Simulation summary

r²SCAN gives rhombohedral Bi2KO6Sb in No. 146 an absolute value of the nuclear quadrupole coupling constant of antimony of 24.0 MHz and a highest NQR transition frequency for Sb of 7.19 MHz.
r²SCAN gives LiZnF4 in P21/c an absolute value of the nuclear quadrupole coupling constant of zinc of 14.5 MHz and a highest NQR transition frequency for Zn of 4.30 MHz.